Simulation summary

## Ca₄AsS₂Br [I4/mmm]
r2SCAN+rVV10 results
in-plane electron effective mass m*_ab: 0.32 m₀
electron effective mass along c: 0.76 m₀